Computed values

compound, space group, system, theory, result
Ge3Sn2SiN8, Pm, -, MACE-MPA-0 (machine-learned potential), mean atomic volume 14 A^3/atom
chalcopyrite CuAlSe2(110) slab, -, 7.9 Å thick film, HSE03, EA 3.9 eV